We ran ωB97M-V//r²SCAN+rVV10 on the reaction O-SiH2Me* + O3 → O-SiHMe(OOOH)* (oxidant's insertion; following O-H* + SiH3Me → O-SiH2Me* + H2; the grafted Si is bonded to one O of the surface) on silanol-terminated SiO2(101) in the α-cristobalite structure, α_OH = 4.9 OH/nm² (single silanols only) (1.63 nm² simulation cell) (remark: not checked against measurements) and found that its adsorption energy before reaction (negative if bound) is -0.32 eV, its reaction energy (from the separated reactants to the product) is -3.92 eV and its reaction energy (from the separated reactants to the product, at the best site found) is -4.29 eV.